Simulation summary

[r2SCAN] CuNiSi2 (P-3m1, no. 164): formation energy = -0.16 eV/atom
[r2SCAN] CuZn3O3 (Pm): formation energy = -1.35 eV/atom
[r2SCAN+rVV10] GeWTe3 (P-1, no. 2): formation energy = -0.08 eV/atom
[r2SCAN] PdCuO2 (Pmm2, no. 25): formation energy = -0.68 eV/atom